short-circuited ZrN(111)/wz-Al0.75Sc0.25N(0001)/ZrN(111) heterostructure with each electrode terminated by its N plane, 8 cation planes thick, ordered alloy with zigzag chains of the rarer cation, rock-salt ZrN strained to fit the film, single domain, planes counted from the interface that the polarization points away from by r2SCAN+rVV10 (remark: not checked against measurements; an electrode reconstructed; an interface reacted) => density of states at the Fermi level in cation plane 1 0.00091 per eV per cation, density of states at the Fermi level in cation plane 2 4e-05 per eV per cation, density of states at the Fermi level in cation plane 3 1.3e-05 per eV per cation, density of states at the Fermi level in cation plane 4 3e-06 per eV per cation, density of states at the Fermi level in cation plane 5 5.7e-06 per eV per cation, density of states at the Fermi level in cation plane 6 7.3e-05 per eV per cation
short-circuited SrRuO3/BaTiO3/SrRuO3 (001) capacitor with a tetragonal P4mm film and SrO-terminated electrodes, 17 cation layers, TiO2-terminated, -1% biaxial strain, cubic perovskite SrRuO3 strained to match the film, abrupt interfaces, single domain, layers numbered from the interface the polarization points away from by r2SCAN+rVV10 (remark: not checked against measurements) => density of states at the Fermi level in cation plane 1 0.020 per eV per cation, density of states at the Fermi level in cation plane 2 0.0013 per eV per cation, density of states at the Fermi level in cation plane 3 0.00033 per eV per cation, density of states at the Fermi level in cation plane 4 1.4e-05 per eV per cation, density of states at the Fermi level in cation plane 5 1.2e-05 per eV per cation, density of states at the Fermi level in cation plane 6 2.9e-07 per eV per cation